Crystal	Symmetry	Theory	Formation energy referenced to the I4/m phases of Ir$_4$Ni and Co$_4$Ni [meV atom⁻¹]	ν$_{VRH}$	Longitudinal acoustic velocity (polycrystalline average) [km/s]	Transverse elastic wave velocity in the polycrystal [km/s]	θ$_D$^el [K]
CoIr3Ni	Cm	PBEsol	2.334	0.269	5.462	3.068	436.4